Calculated properties

When antiperovskite SnYb$_{3}$O (No. 221) is calculated with r2SCAN, the elongation of the equilibrium morphology is 1, the flatness of the equilibrium crystal shape is 1, the surface energy weighted by Wulff facet area fractions is 1.131 J/m2, the 5 nm particle formation energy is -1.589 eV atom⁻¹ and the degree of sphericity of the equilibrium crystal habit is 0.98. Experimentally, PtAl2 (Fm-3m) has a density of 7.963 g/cm³ (X-ray). We ran r2SCAN+rVV10 on fluorite-type PtAl2 (Fm-3m) and found that its mass density is 8.09 g cm⁻³, its signed distance to the hull of all other phases (positive above) is -17 meV/atom, its cohesive energy per atom is 5.46 eV atom⁻¹ and its Fermi-level density of states is 0.38 per eV per atom. We ran r2SCAN on Ne$_{i}$ in GaZn (No. 63) and found that its relaxation volume of one Ne interstitial is 85.1 Å³ and its Δμ$_{tot}$ of the cell upon incorporation of a single Ne atom is 0.00 μ_B. When RhSc$_{3}$C$_{4}$ (No. 12) is calculated with r2SCAN, the ΔH$_{f}$ is -0.62 eV atom⁻¹. We ran r2SCAN on interstitial O in HfO2 (Pca21) and found that its binding energy of a single interstitial O atom is -1.57 eV, its relaxation volume of one O interstitial is 6.3 Å³ and its Δμ$_{tot}$ of the cell upon incorporation of a single O atom is 0.00 μ_B. We ran r2SCAN on the (103) face of TiZr$_{2}$N (No. 71) (remark: on (103), O next to Zr, H to Ti and Zr) and found that its adsorption energy ΔE$_{ads}$ of H$_{2}$O dissociated into neighboring fragments, calculated with r2SCAN is -3.47 eV. We ran optB86b-vdW on ikunolite (Bi$_{4}$S$_{3}$) (No. 166) and found that its net magnetic moment μ is 0.00 μB per atom. We ran r2SCAN on BaPb$_{2}$S$_{3}$O$_{12}$ (No. 1) and found that its mass density is 5.65 g cm⁻³, its signed distance to the hull of all other phases (positive above) is 2 meV/atom and its cohesive energy per atom is 4.69 eV atom⁻¹. We ran r2SCAN on MnLa$_{2}$BaO$_{5}$ (No. 127) and found that its mean atomic volume is 15.9 Å^3/atom. When ordered Ba$_{0.25}$Ca$_{0.75}$TiO$_{3}$ (No. 123) is calculated with r2SCAN+U, the mean atomic volume is 11.8 Å^3/atom. We ran r2SCAN on Co4Al3Ge (Im-3m) and found that its modulus of rigidity is 117 GPa and its Young's modulus E is 291 GPa. When vacancy-ordered double perovskite SnCs$_{2}$Br$_{6}$ is calculated with an optimally tuned hybrid (PBE-based), the tuned fraction of short-range exact exchange is 41.3 % and the ⟨r²⟩ − ⟨r⟩² of the Wannier function used for tuning is 2.63 Å². When ULi$_{3}$O$_{4}$ (No. 139) is calculated with r2SCAN, the calculated band-gap energy is 1.47 eV. We ran r2SCAN on the (10-12) face of Ta$_{2}$GeC (No. 194) and found that its γ$_{surf}$ is 2.28 J/m2. When lanthanum praseodymium chromium oxide (LaPrCr₂O₆) (Pmc2₁, orthorhombic) is calculated with r2SCAN+rVV10, the splitting between the lowest and next conduction bands at the conduction band minimum is 0.07 eV, the minimum VB1–VB2 splitting over states near the VBM is 0.00 eV, the smallest principal effective mass of holes is 4.19 m₀, the m$_{h}$* along the heaviest direction is 5.42 m₀, the splitting between the spin-up and spin-down valence band maxima is 0.00 eV and the energy separation between the highest and second-highest valence bands at the VBM k-point is 0.00 eV. When Sn$_{2}$RhY (No. 63) is calculated with r2SCAN, the mass density is 8.19 g cm⁻³, the signed distance to the hull of all other phases (positive above) is 5 meV/atom, the cohesive energy per atom is 4.79 eV atom⁻¹ and the Fermi-level density of states is 0.38 per eV per atom. We ran r2SCAN on ZnTi$_{3}$ (No. 194) (without spin polarization) and found that its calculated band-gap energy is 0.00 eV. When DyAlO3 (Pnma) is calculated with r2SCAN, the elongation of the equilibrium morphology is 1.067, the flatness of the equilibrium crystal shape is 1.02, the percentage of total facet area from the dominant form in the equilibrium morphology is 52 %, the surface energy weighted by Wulff facet area fractions is 1.75 J/m2, the 5 nm particle formation energy is -3.529 eV atom⁻¹ and the degree of sphericity of the equilibrium crystal habit is 0.94. We ran r2SCAN+rVV10 on HgCuTe$_{2}$ (No. 122) and found that its modulus of rigidity is 10 GPa and its Young's modulus E is 28 GPa. We ran r2SCAN+rVV10 on C$_{3}$O$_{2}$S$_{2}$F$_{4}$ (No. 14) and found that its net magnetic moment μ is 0.00 μB per atom. When the (110) face of Sc$_{4}$As$_{2}$O (No. 139) is calculated with r2SCAN+rVV10, the γ$_{surf}$ is 1.18 J/m2. We ran r2SCAN on Ru$_{4}$TaHf$_{3}$ (No. 123) and found that its surface energy of the most stable facet and termination is 2.31 J/m2 and its work function of the most stable termination of the lowest-energy surface is 4.47 eV. We ran r2SCAN on In$_{2}$CdGeN$_{4}$ (No. 31) and found that its modulus of rigidity is 64 GPa and its Young's modulus E is 169 GPa. When the (301) face of MgTb$_{2}$Ge$_{2}$ (No. 127) is calculated with PBEsol, the γ$_{surf}$ is 1.38 J/m2.